r2SCAN+rVV10 run on tetragonal PdTe(100) (space group P42/m) finished: E_vac − E_F = 5.0 eV